DFT results

Li4BaBiSb (P2/m)
functional: LDA
remark: doubtful: it includes the strain energy of another functional's geometry
mixing energy relative to Li$_4$BaBi$_2$ and Li$_4$BaSb$_2$ in the R$\bar{3}$m structure: 0.940 meV atom⁻¹